Simulation summary

We ran PBEsol on ordered Ga₀.₈₇₅Al₀.₁₂₅Sb [P3m1, trigonal] (remark: doubtful: the gap is so narrow that the bands may be crossed or inverted) and found that its calculated band gap is 0.06 eV.